{"compound": "hydroxylated monoclinic HfO2(-111), with 2.3 terminal OH and 2.3 bridging OH per nm²", "system": "C atom (in C2H6GaO; bonded to 3 H and C) of the adsorbed product of the step O-GaEt2* + H2O → O-GaEt(OH)* + C2H6 (earlier: GaEt3 binds at O-H and loses Et as C2H6), coverage 0.76 per nm²", "method": "PBEsol ΔSCF on r²SCAN+rVV10 geometries", "remark": "its lab check passed, but had no case like this; the product may have lower forms", "C 1s binding energy (referenced to the vacuum level of the adsorbate-free surface, calibrated to one measured line) [eV]": 290.13}
{"compound": "*HCOOH → *HCOO + *H over Ir(100)", "method": "harmonic transition-state theory on RPBE//rev-vdW-DF2", "lg(k_fwd/s⁻¹) at 200 °C": 10.6, "lg(k_fwd/s⁻¹) at 300 °C": 11.0, "lg(k_fwd/s⁻¹) at 400 °C": 11.3, "log10 of the reverse rate coefficient in s⁻¹ per surface site at 300 °C, for unit coverages of the reacting species": 5.6, "base-10 logarithm of the reactive sticking coefficient at 300 °C": -4.0}
{"compound": "clean Si(001)-2×1, strained by −1.5% in its plane", "system": "neutral Bi atom on Si's site, 2.29 nm² cell", "method": "HSE06-D3(BJ)//r²SCAN+rVV10", "remark": "r2SCAN+rVV10 missed its lab check; its electronic state is in doubt; may include the trapping of the dopant's carrier; the reference's carrier lies at the surface, so it depends on that one's depth", "segregation energy from layer 9 to the surface layer, negative if favorable [eV]": -2.26, "segregation energy to the 2nd atomic layer from the 9th (negative = energetically favored) [eV]": -0.67, "E_seg, 9th → 3rd layer, between dimer rows (negative if favorable) [eV]": -0.41, "segregation energy from the ninth to the third atomic layer (under a dimer row), negative if favourable [eV]": -0.11, "segregation energy to the 4th atomic layer from the 9th, between the dimer rows (negative = energetically favored) [eV]": -0.41, "segregation energy from the ninth to the fourth atomic layer (under a dimer row), negative if favourable [eV]": -0.19}
{"compound": "zinc-blende aluminum antimonide", "system": "Ge(Al), charge -1, Ge relaxed off the site, like an interstitial beside a vacancy, no free-carrier scattering, 1e20 defects/cm³", "method": "PBEsol (partly with r²SCAN force constants) + T-matrix and Boltzmann transport", "remark": "the same calculation in r2SCAN missed its lab check on dopants that give free carriers; the defect's scattering is probably a little low; from a small supercell, whose images affect the defect strongly", "average phonon-defect scattering rate at 0.5 THz [ns⁻¹]": 0.18, "average phonon-defect scattering rate at 1 THz [ns⁻¹]": 7.3, "average phonon-defect scattering rate at 1.5 THz [ns⁻¹]": 94, "average phonon-defect scattering rate at 2 THz [ns⁻¹]": 88, "average phonon-defect scattering rate at 3 THz [ns⁻¹]": 45}
{"compound": "amorphous InGaZnO_x (In/Ga/Zn molar ratio 1/3/6)", "system": "Zn atom (with a share of the trapped electrons; neighbours O at 1.95, 2.01 and 2.04 Å; nearest metal In at 2.60 Å; 4.8 Å from the defect) at interstitial H (charge -1; as a hydroxyl; nearest metals Ga at 2.5 Å, Zn at 2.7 Å, Ga at 2.8 Å, Zn at 2.9 Å and In at 2.9 Å)", "method": "LAK on r²SCAN geometries", "remark": "such values missed their lab check; a learned potential made the glass; metals trap two of the electrons, and in HSE06 such forms are almost never as stable as charge +1; includes a lasting rearrangement of the glass", "zinc-67 quadrupolar coupling C_Q [MHz]": 19.7, "asymmetry η_Q of the quadrupole coupling tensor": 0.45}
{"compound": "α-cristobalite SiO2(101) surface with 4.9 single silanol groups per nm²", "system": "loss peak (mostly the O-H stretch of hydrogen-bonded OH bonded to Si) in the infrared difference spectrum (after less before, reacting groups only, field normal to the surface, 20 cm-1 line width) of the step O-HfCl3* + MeOH → O-HfCl2(OMe)* + HCl (earlier: HfCl4 binds at O-H and loses Cl as HCl), 1.6 nm² cell", "method": "r²SCAN+rVV10", "remark": "such values missed their lab check in r2SCAN+rVV10; the product may have lower forms", "wave number (harmonic) [cm^-1]": 3634}
{"compound": "amorphous indium-gallium oxide (1:1 In:Ga)", "system": "O atom (bonded to 1 In and 2 Ga; 2.62 Å from the defect) at an O vacancy (charge +2; the missing O was bonded to 1 In and 3 Ga; nearest metals Ga at 2.2 Å, Ga at 2.3 Å, Ga at 2.3 Å, In at 2.7 Å and Ga at 3.0 Å)", "method": "r2SCAN meta-GGA", "remark": "such values missed their lab check; a learned potential made the glass", "oxygen-17 quadrupolar coupling C_Q [MHz]": 4.04, "asymmetry η_Q of the quadrupole coupling tensor": 0.22}
{"compound": "Al3GaP4", "space_group": "P-43m", "system": "As(Ga), an ordered alloy, with the pure elements as reservoirs", "method": "HSE06 hybrid DFT", "remark": "not checked against measurements", "defect formation energy at mid-gap [eV]": 2.59, "most stable charge state with the Fermi level at midgap [e]": 1, "formation energy in the +2 charge state with the Fermi level at the valence band maximum [eV]": 0.55, "formation energy in the +1 charge state with the Fermi level at the valence band maximum [eV]": 1.44, "formation energy in the 0 charge state with the Fermi level at the valence band maximum [eV]": 2.77}
{"compound": "metathesis reaction RuCl4 + AlH(CH3)2 → RuHCl3 + Al(CH3)2Cl in the gas phase", "method": "PW6B95-D3(BJ)//ωB97X-D3(BJ)", "remark": "not checked against measurements; a ground state's spin is unsure", "heat of reaction ΔH at 298 K [kJ/mol]": -149.1}
{"compound": "aqueous-phase reaction between HCl and Si(OH)3(OGeF3) forming Si(OH)4 and GeF3Cl", "system": "undissociated molecules at 1 mol/L in pure water, no explicit solvent", "method": "DLPNO-CCSD(T)/CBS//B3LYP-D4 plus ωB97M-V/SMD solvation", "remark": "checked against only a few measurements", "ΔG at 25 °C [kJ/mol]": -17.4}
{"compound": "CaF2(111)", "system": "reaction Ca(C2H5)* + F* + Zn(C2H5)2(g) → Ca(C2H5)2* + ZnF(C2H5)(g) at a top Ca atom (originally bonded to 7 F), 1.52 nm² cell", "method": "ωB97M-V//r²SCAN+rVV10", "remark": "not checked against measurements", "reaction energy ΔE for taking up the ligand [eV]": 2.03}
{"compound": "gaseous AsMe2(NHtBu)", "system": "name: (tert-butylamino)dimethylarsine", "method": "CCSD(T)//ωB97X-D3(BJ)", "remark": "not checked against measurements", "VIE [eV]": 8.43, "IE_ad [eV]": 7.49}
{"compound": "zinc-blende gallium arsenide", "space_group": "F-43m", "system": "Ga(As)-Ga(As) pair, charge -1, spin 1/2, about C1 symmetry, nucleus: As with 4 Ga at 2.45 to 2.49 Å, 4.14 Å from the atom with the most spin", "method": "PBEsol on HSE06 geometries", "remark": "sensitive to the k-mesh; the isotropic part lacks core polarization; in a test radical the isotropic part was over 25% off the all-electron value", "⁷⁵As isotropic hfcc [MHz]": 22.0, "⁷⁵As anisotropic hyperfine constant b (A∥ = a + 2b) [MHz]": 14.0}
{"compound": "magnesium oxide", "space_group": "Fm-3m", "system": "Va(O), net spin 0 μB at charge +2 and 1 μB at charge +1", "method": "DD-r²SCAN", "remark": "such values missed their lab check", "photon energy of vertical emission on electron capture at charge +2, if radiative [eV]": 3.67, "E_opt (vertical), electron photoionization to the conduction band from charge +1 [eV]": 6.30, "vertical transition energy for radiative hole capture, initial charge state +1 [eV]": 2.32, "E_opt (vertical), hole photoionization to the valence band from charge +2 [eV]": 4.95}
{"compound": "HfSiO4", "space_group": "I41/amd", "system": "P on Si's site next to Ti on Hf's site, charge 0, C2v symmetry, local vibrational mode: the 2nd highest of 2", "method": "HSE06 at r²SCAN's lattice", "remark": "its lab check passed, but had no case like this; may lie within the host's longitudinal optical band", "wave number within the harmonic approximation [cm^-1]": 1143}
{"compound": "titanium monosilicide", "space_group": "Pnma", "system": "Nb(Si), rich limits set by the pure elements or spontaneous vacancies, ignoring other compounds", "method": "r2SCAN meta-GGA", "remark": "not checked against measurements", "dissolution energy of Nb from bulk Nb (Ti-rich) [eV]": 1.75, "dissolution energy of Nb from bulk Nb (Si-rich) [eV]": 3.36}
{"compound": "Si2Cl6* scission to SiCl2SiCl3* + Cl* over Ni-terminated δ-phase Ni2Si (100) (lattice axes b < a < c) carrying 3.8 preadsorbed CO per nm²", "system": "1.05 nm² cell", "method": "harmonic transition-state theory on r²SCAN+rVV10//rev-vdW-DF2", "remark": "the same calculation in rev-vdW-DF2 missed its lab check on clean surfaces' barriers; the layer rearranges into a higher form than its reference, and a lower one may exist; DFT didn't follow the whole path; may be too fast, as any rise to the separated fragments isn't counted", "lg(k_fwd/s⁻¹) at 200 °C": 6.8, "lg(k_fwd/s⁻¹) at 300 °C": 7.6, "lg(k_fwd/s⁻¹) at 400 °C": 8.2}
{"compound": "beryllium oxide", "space_group": "P6_3mc", "system": "wurtzite structure, in tension along [0001], other stresses relaxed", "method": "RPBE", "remark": "not checked against measurements", "engineering tensile strain at peak stress [%]": 9.4}
{"compound": "clean TiC(100) surface", "system": "ordered monolayer of the thiol C10H5F17S (R-SH → RS* + ½ H2, R = 1H,1H,2H,2H-perfluorodecyl), 3.57 molecules per nm², 2 per cell", "method": "r²SCAN+rVV10 on rev-vdW-DF2 geometries", "remark": "this kind of calculation missed its lab check; such changes were mostly too negative", "work function shift ΔΦ on coating [eV]": -0.20}
{"compound": "V_Si-2H complex near the HfO2/Si(001) interface", "system": "3.1 Å into the Si from interface 1, the upper (001) face of Si against HfO2", "method": "r2SCAN meta-GGA", "remark": "one site in one model; includes a wider rearrangement of the stack; not checked against measurements", "binding energy (positive if bound) relative to 2 separate atoms of interstitial H 7.9 Å into the Si (Fermi level at the CBM of Si) [eV]": 4.27}
{"compound": "4H-silicon carbide", "system": "P(Si)-C(Si) pair, 4H polytype, charge 0, spin 1/2, on the quasi-cubic site of Si and the quasi-cubic site of Si, about C1 symmetry, nucleus: C with 1 P at 1.71 Å and 2 Si at 1.82 to 1.83 Å, 2.64 Å from the atom with the most spin", "method": "HSE06 hybrid DFT", "remark": "this charge is never the stable one", "isotropic ¹³C hyperfine coupling constant [MHz]": 42.1, "b(¹³C) (where A∥ = a + 2b) [MHz]": 3.48, "local spin population from Voronoi analysis [electrons]": 0.040, "l = 0 projected spin population in the atom's PAW sphere [electrons]": 0.006, "net p-electron spin within the atom's projector augmented-wave sphere [electrons]": 0.017}
{"compound": "adsorbate-free β-Si3N4(0001)", "system": "surface Si atom (bonded to 3 N, and to F of the adsorbate; 0.3 Å below the adsorbate-free surface's top heavy atom) beside intact adsorbed CHF3, coverage 0.67 per nm²", "method": "HSE06 ΔSCF on r²SCAN+rVV10 geometries", "remark": "its lab check passed, but had no case like this; the surface is metastable, as it has a lower form; at best metastable, as a reacted form is lower", "Si 2p3/2 binding energy (referenced to the vacuum level of the adsorbate-free surface, calibrated to one measured line) [eV]": 107.59, "XPS chemical shift of Si 2p3/2 from the substrate component [eV]": 0.78}
{"compound": "gaseous Ru(C6H6)(C4H6)", "system": "name: (benzene)(butadiene)ruthenium", "method": "G0W0@ωB97X-D3(BJ)//ωB97X-D3(BJ)", "remark": "not checked against measurements", "BE of occupied level 13 (levels counted from the highest, degeneracies grouped) [eV]": 14.3, "BE of occupied level 14 (levels counted from the highest, degeneracies grouped) [eV]": 15.2, "BE of occupied level 15 (levels counted from the highest, degeneracies grouped) [eV]": 15.2, "BE of occupied level 16 (levels counted from the highest, degeneracies grouped) [eV]": 16.1, "BE of occupied level 17 (levels counted from the highest, degeneracies grouped) [eV]": 16.2, "BE of occupied level 18 (levels counted from the highest, degeneracies grouped) [eV]": 17.0}
{"compound": "Sb substituting for Ti in amorphous Ti47N33O20", "system": "mean over sites", "method": "PBEsol on r²SCAN geometries", "remark": "not checked against measurements; a learned potential made the glass; some hops differ from the host atom's; only 2 sites gave a value; sites were chosen for an easy hop of the host's atom", "binding energy to a neighboring Ti vacancy (positive = attractive) [eV]": 0.91}
{"compound": "a free-standing (01-11) film of 6 cation layers cut from hexagonal (P-3m1) La2O3", "system": "indexed on a 3.9 × 3.9 × 6.1 Å cell, 2×1 cell, with 3 NH3 taken up on each face per 55 Å² cell", "method": "r²SCAN+rVV10", "remark": "not checked against measurements", "layer-averaged cation Bader charge (cation layer 1 from the surface, mean of top and bottom) [e]": 2.10, "layer-averaged cation Bader charge (cation layer 2 from the surface, mean of top and bottom) [e]": 2.08, "layer-averaged cation Bader charge (cation layer 3 from the surface, mean of top and bottom) [e]": 2.08}
{"compound": "clean (111) surface of palladium", "system": "O atom (in C6H5CoO; bonded to C) of the adsorbed product of the step CoCp(CO)2 → Co(C5H5)(CO)* + CO*, coverage 0.95 per nm²", "method": "RPBE ΔSCF on r²SCAN+rVV10 geometries", "remark": "its lab check passed, but had no case like this; may be in another magnetic state; the product may have lower forms", "O 1s binding energy (referenced to the Fermi level, calibrated to one measured line) [eV]": 531.10}
{"compound": "gas-phase reaction ReCp(CO)2(NCMe) → ReCp(CO)(NCMe) + CO", "system": "NCMe: acetonitrile", "method": "a collision-limit estimate on ωB97M-V//PBE0-D3(BJ)", "remark": "not checked against measurements; a ground state's spin is unsure", "log10 of the upper-bound first-order rate constant (s⁻¹) in the high-pressure limit at 400 °C": -2.4}
{"compound": "α-germanium", "system": "Bi(Ge)-Bi(Ge) pair, in its lowest form at each charge", "method": "DD-r²SCAN", "remark": "the pair may not be bound", "minimum principal component of the elastic dipole tensor, charge state +2, Fermi level at the valence band maximum (positive for expansion) [eV]": 15.4, "elastic dipole P_mid (intermediate eigenvalue, positive for outward expansion of the crystal), charge +2, E_F = VBM [eV]": 17.2, "largest elastic dipole eigenvalue at charge +2, Fermi energy at the valence-band maximum (positive if the lattice expands) [eV]": 17.2}
{"compound": "reaction of Zn(C2H5)(NH2) with NH3 to form Zn(NH2)2 and C2H6 in the gas phase", "method": "ωB97M-V//ωB97X-D3(BJ)", "remark": "this method missed its lab check on activation energies", "enthalpy of activation at 298 K (singlet pathway, from separated reactants) [kJ/mol]": 107.0}
{"compound": "zinc-blende GaP", "space_group": "F-43m", "system": "Te on P's site next to a vacancy of Ga, charge +1, spin 3/2, about C3v symmetry, nucleus: Ga with 4 P at 2.35 to 2.37 Å, 2.36 Å from the atom with the most spin, mean of 3 alike", "method": "HSE06 hybrid DFT", "remark": "the ground state is unsure", "local spin population from Voronoi analysis [electrons]": 0.014, "l = 0 projected spin population in the atom's PAW sphere [electrons]": -0.003, "net p-electron spin within the atom's projector augmented-wave sphere [electrons]": 0.002, "d contribution to the site's PAW-sphere spin magnetisation [electrons]": 0.012}
{"compound": "acid dissociation [Fe(C2H3O2)(H2O)5]⁺ ⇌ [Fe(C2H3O2)(OH)(H2O)4] + H⁺ in water", "system": "ligand, in any protonation state: acetate", "method": "PBE0-D3(BJ)/SMD//B3LYP-D4 with no outer waters and a literature proton hydration energy", "remark": "the same calculation in ωB97M-V/SMD missed its lab check; the method's mean absolute error on like measurements is 4.1 log units", "pKa value at 25 °C": 11.5}
{"compound": "amorphous InGaZnO4 with a low mass density of 5.53 g cm⁻³", "system": "O atom (neighbours Zn at 1.88 Å (which has 3 O), Zn at 1.93 Å (4 O), In at 2.01 Å (4 O); 3.39 Å from the defect) at an O vacancy (charge +2; the missing O was bonded to 2 In and 1 Zn; nearest metals Zn at 2.8 Å, In at 2.9 Å, Zn at 3.2 Å, In at 3.3 Å and Ga at 3.6 Å), 1 eV broadening, energy scale calibrated to ZnO's measured peak", "method": "r²SCAN with half a core hole", "remark": "not checked against measurements; a learned potential made the glass", "cross section at the 1st of 4 maxima in the O K-edge NEXAFS spectrum [Mb]": 0.98, "O K-edge absorption cross section at the 2nd of 4 peaks [Mb]": 0.95, "maximum cross-section of the 3rd of 4 peaks in the O K-edge absorption spectrum [Mb]": 0.65, "oxygen K-edge X-ray absorption cross section at peak 4 of 4 [Mb]": 0.61}